Calculated properties

compound; symmetry; case; functional; remark; result
zincite (zinc(II) oxide); -; interstitial H atom complexed with N replacing O, charge 0, Cs symmetry, local vibrational mode: the 3rd highest of 3, a bend or wag of H across its bond to N; r2SCAN; -; "ν_harm 770 cm⁻¹; ν̃_harm (¹⁴N → ¹⁵N at the defect's N) 769 cm⁻¹"
bixbyite In2O3; Ia-3; C on O's site next to Mo on In's site, charge +3, C1 symmetry, local vibrational mode: the 2nd highest of 2; PBEsol at r2SCAN's lattice; its lab check passed, but had no case like this; ν_harm 664 cm⁻¹
β-Si3N4(0001) surface terminated with 6.0 NH2 and 6.0 NH per nm²; -; "gain peak (mostly the bend of NH bonded to two Si; the higher in wavenumber of 2 such) in the infrared difference spectrum (after less before, reacting groups only, field normal to the surface, 20 cm-1 line width) of the step N-H* + SiMe2(NMe2)2 → N-SiMe(NMe2)2* + CH4, supercell cross-section 1.5 nm²"; r2SCAN+rVV10; "such values missed their lab check in r2SCAN+rVV10; the product may have lower forms"; ν̃_harm 1231 cm⁻¹
alpha-cristobalite SiO2 (101) surface carrying 4.9 × 10¹⁴ single silanols/cm²; -; "band of the bend of OH bonded to Hf and Si (the lower in wavenumber of 2 such; one mode per cell) at the reacting site before the step Hf-O-H* + HfCl4 → Hf-O-HfCl3* + HCl (earlier: HfCl4 binds at O-H and loses Cl as HCl, then H2O replaces the grafted group's Cl with OH, releasing HCl (three times)), supercell cross-section 1.6 nm²"; PBEsol; "such values missed their lab check in r2SCAN+rVV10; less sure, as it couples to atoms that were held"; ν̃_harm 546 cm⁻¹
otherwise hydrogen-covered germanium (110) face; -; band of the Ge-H stretch of GeH bonded to three Ge (2 modes per cell) at the reacting site after the step SiH3CH3(g) → SiH2CH3* + H* (at two bonded surface atoms (bare Ge and bare Ge)), supercell cross-section 1.4 nm²; r2SCAN+rVV10; the product may have lower forms; "harmonic band position averaged over modes with intensities as weights 2037 cm⁻¹; anharmonic frequency (Morse estimate) 1955 cm⁻¹; harmonic frequency of the deuterated isotopologue (D replacing H) 1450 cm⁻¹"
fully passivated Si(100)-2×1 with one NH2 on each dimer atom along one side of the row and one H on each along the other; -; "band of the rock of CH3 bonded to Si (the highest in wavenumber of 3 such; 3 modes per cell) at the reacting site after the step N-H* + SiMe3(NMe2) → N-SiMe3* + HNMe2, supercell cross-section 1.2 nm²"; r2SCAN+rVV10; the product may have lower forms; "harmonic band position averaged over modes with intensities as weights 848 cm⁻¹; harmonic frequency of the deuterated isotopologue (D replacing H) 737 cm⁻¹"
gaseous SiH2I; -; name: iodosilyl radical; ωB97X-D3(BJ); -; "harmonic normal-mode frequency no. 1 of 6 counted from the lowest 389 cm⁻¹; harmonic normal-mode frequency no. 2 of 6 counted from the lowest 599 cm⁻¹; harmonic normal-mode frequency no. 3 of 6 counted from the lowest 676 cm⁻¹; harmonic normal-mode frequency no. 4 of 6 counted from the lowest 923 cm⁻¹; harmonic normal-mode frequency no. 5 of 6 counted from the lowest 2219 cm⁻¹; harmonic normal-mode frequency no. 6 of 6 counted from the lowest 2248 cm⁻¹"
gaseous MoS3; -; name: molybdenum trisulfide; ωB97X-D3(BJ); -; "harmonic normal-mode frequency no. 1 of 6 counted from the lowest 167 cm⁻¹; harmonic normal-mode frequency no. 2 of 6 counted from the lowest 195 cm⁻¹; harmonic normal-mode frequency no. 3 of 6 counted from the lowest 195 cm⁻¹; harmonic normal-mode frequency no. 4 of 6 counted from the lowest 586 cm⁻¹; harmonic normal-mode frequency no. 5 of 6 counted from the lowest 593 cm⁻¹; harmonic normal-mode frequency no. 6 of 6 counted from the lowest 593 cm⁻¹"
m-hafnium dioxide; -; interstitial F atom complexed with Si replacing Hf, charge -1, C1 symmetry, local vibrational mode: the highest of 4, shared by the defect's Si and F; RPBE at r2SCAN's lattice; its lab check passed, but had no case like this; ν_harm 1063 cm⁻¹
gaseous Nb(OH)⁻; -; quartet, anion of: hydroxoniobium; ωB97X-D3(BJ); -; "harmonic normal-mode frequency no. 1 of 3 counted from the lowest 567 cm⁻¹; harmonic normal-mode frequency no. 2 of 3 counted from the lowest 599 cm⁻¹; harmonic normal-mode frequency no. 3 of 3 counted from the lowest 3796 cm⁻¹"
bare Ru(0001); -; band of the antisymmetric C-H stretch of CH3 bonded to C (2 modes per cell) at the reacting site after the step EtSH → SEt* + H* (EtSH dissociates at a bond to H), 1.0 nm² cell; rev-vdW-DF2; "such values missed their lab check in r2SCAN+rVV10; the product may have lower forms"; harmonic band position averaged over modes with intensities as weights 3005 cm⁻¹
gaseous SOBr2; -; name: thionyl bromide; ωB97X-D3(BJ); -; "harmonic normal-mode frequency no. 1 of 6 counted from the lowest 128 cm⁻¹; harmonic normal-mode frequency no. 2 of 6 counted from the lowest 242 cm⁻¹; harmonic normal-mode frequency no. 3 of 6 counted from the lowest 294 cm⁻¹; harmonic normal-mode frequency no. 4 of 6 counted from the lowest 428 cm⁻¹; harmonic normal-mode frequency no. 5 of 6 counted from the lowest 448 cm⁻¹; harmonic normal-mode frequency no. 6 of 6 counted from the lowest 1290 cm⁻¹"
4H-SiC; P63mc; interstitial N next to interstitial O, 4H polytype, charge -1, Cs symmetry, local vibrational mode: the 3rd highest of 5; RPBE at r2SCAN's lattice; may lie within the host's longitudinal optical band; ν_harm 999 cm⁻¹
bare Co(0001) surface; -; "band of the skeletal bend at S bonded to C and three Co (mixed with the Co-S stretch of S bonded to C and three Co; skeletal bend at Co bonded to 9 Co and S; one mode per cell) at the reacting site after the step EtSH → SEt* + H* (EtSH dissociates at a bond to H), supercell cross-section 0.8 nm²"; rev-vdW-DF2; "such values missed their lab check in r2SCAN+rVV10; the product may have lower forms"; ν̃_harm 374 cm⁻¹
beta-Ga2O3; C2/m; interstitial C, charge 0, at a 3-fold site of O, C1 symmetry, local vibrational mode: the 2nd highest of 2, an asymmetric Ga-C-Ga stretch; HSE06 at r2SCAN's lattice; its lab check passed, but had no case like this; ν_harm 880 cm⁻¹
rutile germanium oxide; P4_2/mnm; interstitial H atom complexed with Ga replacing Ge, charge 0, C1 symmetry, local vibrational mode: the 3rd highest of 3, a bend or wag of H across its bond to O; HSE06 at r2SCAN's lattice; may lie within the host's longitudinal optical band; ν_harm 881 cm⁻¹
gaseous CBrI2; -; name: bromodiiodomethyl radical; ωB97X-D3(BJ); -; "harmonic normal-mode frequency no. 1 of 6 counted from the lowest 114 cm⁻¹; harmonic normal-mode frequency no. 2 of 6 counted from the lowest 127 cm⁻¹; harmonic normal-mode frequency no. 3 of 6 counted from the lowest 134 cm⁻¹; harmonic normal-mode frequency no. 4 of 6 counted from the lowest 247 cm⁻¹; harmonic normal-mode frequency no. 5 of 6 counted from the lowest 792 cm⁻¹; harmonic normal-mode frequency no. 6 of 6 counted from the lowest 820 cm⁻¹"
gaseous Ni(NH2); -; name: amidonickel; ωB97X-D3(BJ); -; "harmonic normal-mode frequency no. 1 of 6 counted from the lowest 117 cm⁻¹; harmonic normal-mode frequency no. 2 of 6 counted from the lowest 619 cm⁻¹; harmonic normal-mode frequency no. 3 of 6 counted from the lowest 670 cm⁻¹; harmonic normal-mode frequency no. 4 of 6 counted from the lowest 1537 cm⁻¹; harmonic normal-mode frequency no. 5 of 6 counted from the lowest 3593 cm⁻¹; harmonic normal-mode frequency no. 6 of 6 counted from the lowest 3690 cm⁻¹"
monoclinic IGZO; P2/m; Si replacing Ga complexed with Si replacing Ga, Ga and Zn ordered in rows, charge +2, Ci but nearly C2h symmetry, local vibrational mode: the 3rd highest of 8; RPBE at r2SCAN's lattice; its lab check passed, but had no case like this; ν_harm 851 cm⁻¹
gaseous As(NH2)⁺; -; doublet, cation of: amidoarsenic; ωB97X-D3(BJ); -; "harmonic normal-mode frequency no. 1 of 6 counted from the lowest 742 cm⁻¹; harmonic normal-mode frequency no. 2 of 6 counted from the lowest 820 cm⁻¹; harmonic normal-mode frequency no. 3 of 6 counted from the lowest 888 cm⁻¹; harmonic normal-mode frequency no. 4 of 6 counted from the lowest 1585 cm⁻¹; harmonic normal-mode frequency no. 5 of 6 counted from the lowest 3488 cm⁻¹; harmonic normal-mode frequency no. 6 of 6 counted from the lowest 3587 cm⁻¹"
gaseous OsH3⁺; -; triplet, cation of: osmium trihydride; ωB97X-D3(BJ); -; "harmonic normal-mode frequency no. 1 of 6 counted from the lowest 187 cm⁻¹; harmonic normal-mode frequency no. 2 of 6 counted from the lowest 211 cm⁻¹; harmonic normal-mode frequency no. 3 of 6 counted from the lowest 725 cm⁻¹; harmonic normal-mode frequency no. 4 of 6 counted from the lowest 2321 cm⁻¹; harmonic normal-mode frequency no. 5 of 6 counted from the lowest 2356 cm⁻¹; harmonic normal-mode frequency no. 6 of 6 counted from the lowest 2370 cm⁻¹"
CaF2; Fm-3m; O on F's site next to a vacancy of F, charge 0, C2v symmetry, local vibrational mode: the 2nd highest of 3; HSE06 at r2SCAN's lattice; may lie within the host's longitudinal optical band; ν_harm 457 cm⁻¹
AlN(10-10) with 1 ML NH2 atop surface Al and 1 ML H atop surface N (one per site); -; band of the Mo-Cl stretch of Cl bonded to Mo (one mode per cell) at the reacting site after the step N-H* + MoO2Cl2 → N-MoO2Cl* + HCl, supercell cross-section 0.9 nm²; r2SCAN+rVV10; "the product may have lower forms; less sure, as it couples to atoms that were held"; "ν̃_harm 313 cm⁻¹; harmonic frequency of the deuterated isotopologue (D replacing H) 312 cm⁻¹"
clean Si0.25Ge0.75(001)-2×1; -; band of the symmetric Si-H stretch of SiH2 bonded to two Si (one mode per cell) at the reacting site after the step Si2H6(g) → Si2H5* + H* (at the two atoms of one dimer (bare Si and bare Si)), 2.5 nm² cell; rev-vdW-DF2; the product may have lower forms; ν̃_harm 2102 cm⁻¹